DFT results

When the H adatom on Ru(10-10) (hydrogen overlayer of 10.1 atoms/nm² (7 per cell), most loosely bound atom at its most stable binding site, others left adsorbed) is calculated with rev-vdW-DF2, the maximum displacement of a substrate atom due to all H atoms in the supercell is 0.08 Å and the substrate deformation energy per supercell caused by all its H atoms is 0.15 eV.